First-principles data

MS-PBEl predicts that Ga$_6$PtCa in P4/mmm, no. 123 has a formation energy of -0.5 eV per atom.
HSE06 hybrid DFT predicts that Ga$_2$Ni$_4$GdLa in P-6m2, no. 187 has a DOS near E$_F$ (about ±0.2 eV) of 0.479 states/eV per atom, a spin polarization around the Fermi energy of -0.53 % and a maximum site-projected spin moment of 7.077 μB.
optPBE-vdW predicts that CrSrO$_2$ in P4/mmm, no. 123 (+2% biaxial strain in the (100) plane, other dimensions held) has a calculated VBM–CBM gap of 0.0 eV.
HSE06 hybrid DFT predicts that Mg$_4$BaGeSi$_2$ in P4/mmm, no. 123 has a DOS near E$_F$ (about ±0.2 eV) of 0.084 states/eV per atom.
GGA-PBEsol gives Ni$_3$Ti$_3$GeSi$_2$ in Imm2, no. 44 (on the lattice of Ti3Pt3GeSi2) a median of the optical transition energies of 2.160 eV.
HSE06+D3 predicts that He in P63/mmc (at 1.5 GPa) has a calculated lowest direct bandgap of 21.36 eV.
HSE06 hybrid DFT gives Zr4HgC2Bi in P-6m2 a DOS near E$_F$ (about ±0.2 eV) of 0.354 states/eV per atom.
N12 predicts that Pb$_3$MgSe$_3$Te in Pmm2, no. 25 has a median of the optical transition energies of 2.569 eV.
mBJ gives GeSiCSn in I2$_1$2$_1$2$_1$, no. 24 (+2% uniaxial strain along [010]) a calculated VBM–CBM gap of 0.9 eV.
SevenNet-l3i5 (machine-learned potential) gives Ca$_2$BaNP in P4/mmm, no. 123 a G$_{VRH}$ of 34.07 GPa, an aggregate Young's modulus Y (VRH) of 83.28 GPa, a second-order elastic constant C$_{11}$ of 113.8 GPa, a second-order elastic constant C$_{12}$ of 33.54 GPa, a second-order elastic constant C$_{13}$ of 18.09 GPa and a second-order elastic constant C$_{33}$ of 88.82 GPa.
WC gives TiPtNi2Si4 in Pm (-3% uniaxial strain along [001]) a V/N of 14 Å³/atom.
PET-OMat-S (machine-learned potential) gives Zn2Ge2PAs3 in P1 (P1 order) a V/N of 23 Å³/atom.
PET-OMat-S (machine-learned potential) gives K2ThF6 in P-62m a second-order elastic constant C$_{44}$ of 14.54 GPa, a VRH Poisson's ratio of 0.303, a longitudinal wave velocity of the polycrystalline aggregate of 3.814 km s⁻¹, a polycrystalline shear wave velocity of 2.029 km s⁻¹ and a Θ$_D$ (elastic) of 264.7 K.
GGA-PBEsol predicts that Ni$_4$Co$_3$IrGe$_4$ in P3m1, no. 156 has a calculated VBM–CBM gap of 0.0 eV.
HSE06 hybrid DFT predicts that NiAs-type IrSn in P63/mmc (-0.75% biaxial strain in the (11-20) plane) has a DOS near E$_F$ (about ±0.2 eV) of 0.283 states/eV per atom, a mean Fermi speed of 10.37 10⁵ m/s, a total energy per atom referenced to zero strain of 1.411 meV atom⁻¹ and a half-trace of the in-plane stress tensor (compression negative) of -1.691 GPa.
GGA-PBEsol gives MoRePAs$_3$ in Cm, no. 8 a V/N of 16 Å³/atom.